First-principles data

When zinc hydroxide fluoride (space group Cmc21) is calculated with HSE06, the theoretical energy band gap is 4.81 eV. In experiments on Zn(OH)F (Pna21), the optical gap is 3.25 eV (298 K, indirect transition assumed, UV-Vis Tauc plot).

We ran r²SCAN on chromium metal (100) (space group Im-3m) and found that its E_vac − EF is 3.73 eV. Experimentally, it has a work function of 4.46 eV (single crystal, (100) face).

When barium monoxide (space group P63/mmc) is calculated with r²SCAN, the mass density is 5.12 g/cm^3, the ΔE vs. competing phases is 42 meV per atom and the energy of cohesion is 5.16 eV/atom. In experiments on BaO (Fm-3m), the cohesive energy is 984 kJ/mol (heats of formation). In experiments on BaO (halite, Fm-3m), the density is 6.09 g/cm³ (calculated from molar volume).

We ran r²SCAN on CdNiHf2O7 (space group Cmcm) and found that its mass density is 8.84 g/cm^3, its ΔE vs. competing phases is 23 meV per atom and its energy of cohesion is 6.03 eV/atom.

When hexagonal InGaO3 is calculated with HSE06, the theoretical lowest direct bandgap is 3.51 eV. Experimentally, InGaO3 (β-Ga2O3 type, C2/m) has a band gap of 3.3 eV (approximate).

We ran r²SCAN on Rb3GdSc2O6 (space group C2/m) and found that its theoretical energy band gap is 3.57 eV.

We ran r²SCAN on Tb3Ni4P4 (103) (space group Immm) (NM calculation) and found that its E_vac − EF is 3.18 eV.

We ran r²SCAN on Li8PbCd3Sn4S15 (space group Pm) and found that its theoretical energy band gap is 1.71 eV.

We ran r²SCAN on Ta11O2 (space group P1) and found that its H adsorption energy (r2SCAN) is -1.12 eV.

We ran r²SCAN on CoCuAl2 (space group P4/mmm) and found that its formation energy per atom is -0.41 eV/atom.

We ran r²SCAN on Zr21Si6C6N22 (space group P-3m1) and found that its formation energy per atom is -1.54 eV/atom.

We ran r2SCAN+rVV10 on NaRu4Ga2Al3 (space group P4/mmm) and found that its formation energy per atom is -0.47 eV/atom.

When HgZn3TeSe3 (space group R3m) is calculated with r2SCAN+rVV10, the modulus of elasticity in shear is 22 GPa and the Young modulus is 60 GPa.

We ran HSE06 on ordered MoSe1.5S0.5 (space group R3m) and found that its theoretical lowest direct bandgap is 1.86 eV and its theoretical SOC-corrected band gap is 1.51 eV.

When NaTa2Si4N8 (space group Pnnm) is calculated with r²SCAN, the mass density is 6.06 g/cm^3, the ΔE vs. competing phases is 87 meV per atom, the energy of cohesion is 6.12 eV/atom and the total DOS at the Fermi energy is 0.13 per eV per atom.

We ran r2SCAN+rVV10 on K5Bi4SbSe2S8 (space group R-3m) and found that its mass density is 4.79 g/cm^3 and its energy of cohesion is 3.30 eV/atom.

When Ag15CuTa15NbO48 (110) (space group P1) is calculated with r²SCAN, the γ_surf is 1.07 J/m^2.

We ran r²SCAN on Zr3Fe5Al (space group P63/mmc) and found that its mass density is 7.05 g/cm^3, its ΔE vs. competing phases is 5 meV per atom, its energy of cohesion is 5.16 eV/atom and its total DOS at the Fermi energy is 0.71 per eV per atom.

We ran r2SCAN+U+rVV10 on Co6O7 (space group R-3m) and found that its bulk elastic modulus is 124 GPa.

We ran r2SCAN+rVV10 on spinel cadmium indium selenide and found that its formation energy per atom is -0.71 eV/atom.

We ran the study of adsorption in HSE06+D4 (starting from r2SCAN+rVV10's structures) on the (100) surface of CuBeGaSe3 (space group P21) (slab: large) and found that its ΔE_ads(CO) at the HSE06-D4 level is -0.70 eV.

We ran G0W0 with the Bethe-Salpeter equation (from r2SCAN) on indium oxide chloride (space group Pmmn) and found that its lowest zero-momentum exciton energy EX (G0W0/BSE) is 4.20 eV and its theoretical exciton binding energy included in the optical gap is 0.41 eV.

We ran r²SCAN on V48Ga15BC15O (space group P1) and found that its largest atomic magnetic moment is 0.31 μ_B, its μ_0M_s is 0.00 T and its absolute spin polarisation at the Fermi level is 1 %.

We ran r2SCAN+rVV10 on NiMo13S26 (0001) (space group R3) (NM calculation) and found that its γ_surf is 0.28 J/m^2.